Computed values

Formula; Case; Theory; Remark; Result
trivalent silicon center (three Si-Si back bonds) plus added oxygen near the (001) Si/HfSiO4 boundary; distance from interface 2 0.6 Å, within Si, underside (001) face adjoining HfSiO4; HSE06; "one site in one model; the site was built around H, so may be tight; a lower structure may be missing; the defect moves or rebonds away from this site; not checked against measurements"; energy gain on capture of a free O atom (positive if bound) without change of the charge state 0 4.54 eV
sulfur vacancy with an added oxygen atom near the interface of amorphous Al2O3 deposited on monolayer MoS2; d = 1.5 Å from interface 1 into ML MoS2; HISS; "one site in one model; not checked against measurements"; "energy gain on capture of a free O atom (positive if bound) without change of the charge state 0 6.67 eV; O binding energy vs. the free atom, positive when bound, EF at the 1L-MoS2 VBM 6.60 eV; O binding energy vs. the free atom, positive when bound, EF at the 1L-MoS2 mid-gap 6.67 eV; energy released on binding a free O atom, Fermi level at the conduction band minimum of monolayer MoS2 5.50 eV"
Si dangling bond (backed by three O) with added O near the interface of nitrided SiO2 on Si(001); a-SiO2 side of interface 1, d = 5.9 Å; r2SCAN; "one site in one model; the site was built around H, so may be tight; a lower structure may be missing; the passivant also bonds to other atoms; not checked against measurements"; "energy gain on capture of a free O atom (positive if bound) without change of the charge state -1 7.87 eV; energy gained on binding a free oxygen atom when the Fermi level lies at the valence band maximum of silicon 6.33 eV; E_bind (isolated O atom reference, EF = EV + Eg/2 of Si, > 0 if bound) 6.71 eV; binding energy relative to an isolated O atom with the Fermi level at the Si conduction band minimum (positive = bound) 7.09 eV"
Ge dangling bond (backed by three O) with added O near the interface of GeO2 on Ge(001); a-GeO2 side of interface 2, d = 3.6 Å; HISS; "one site in one model; the site was built around H, so may be tight; a lower structure may be missing; the passivant also bonds to other atoms; its rebonding leaves an atom further out short of a bond; not checked against measurements"; "energy gain on capture of a free O atom (positive if bound) without change of the charge state -1 5.29 eV; binding energy relative to an isolated O atom with the Fermi level at the Ge conduction band minimum (positive = bound) 5.29 eV"